First-principles data

* Sn3SbSe6 (P21/m), (10-3) surface: r2SCAN+rVV10 surface energy σ 0.25 J/m^2
* tetragonal Cu$_{6}$TiMoSe$_{8}$ (P$\bar{4}$2m, no. 111): r2SCAN shear elastic modulus 24 GPa, modulus of elasticity 59 GPa
* rhombohedral La$_{3}$RhO$_{6}$ (R$\bar{3}$, no. 148): the study of doping limits (r2SCAN, against HSE06's band edges) n-type Fermi-level limit below E$_{C}$ 1.732 eV, p-type doping limit above the VBM 0.03 eV
* tetragonal CuAlOSe (P4/nmm, no. 129): r2SCAN density 5.01 g/cm^3, signed distance to the hull of all other phases (positive above) 244 meV/atom, E$_{coh}$ 4.64 eV per atom
* SrAl4O7 (C2/c), (31-1) surface: r2SCAN surface energy σ 1.34 J/m^2
* chalcopyrite silver aluminum selenide, lithium at an interstitial site: a hydrogen-like model (on r2SCAN's band mass) (remark: a hydrogen-like estimate) DD-RSH-CAM donor transition level below the conduction band minimum 0.03 eV, DD-RSH-CAM energy separation between the deepest defect level and the nearer of the VBM and CBM 0.03 eV
* MoNiP2 (P63/mmc), (10-13) surface: RPBE E$_{ads}$(O) from RPBE -0.15 eV, E$_{ads}$(N) from RPBE -0.13 eV, DFT-RPBE ΔΔE_ads(N − O) 0.02 eV
* orthorhombic Pd$_{4}$ZnSi (101) surface (Pnma, no. 62): RPBE surface energy σ 1.13 J/m^2
* Mn5Si3-type Zr$_{5}$Si$_{3}$ (P6$_{3}$/mcm, no. 193): LDA calculated energy band gap 0.00 eV; vs experiment: band gap 0 eV (a metal, no gap)
* orthorhombic Ag$_{3}$AsSe$_{4}$ (Pmn2$_{1}$, no. 31): r2SCAN incompressibility 35 GPa
* orthorhombic Mg$_{4}$MnO$_{5}$ (Immm, no. 71): HSE06 volume 9.6 A^3/atom
* orthorhombic AgZnInSe$_{3}$ (C222$_{1}$, no. 20): a search for surface states (r2SCAN) (remark: may differ on a face or cut of like energy) calculated energy range of the band gap covered by surface states 0.00 eV, calculated extension of filled surface states into the gap from the valence band edge 0.00 eV, calculated extension of empty surface states into the gap from the conduction band edge 0.00 eV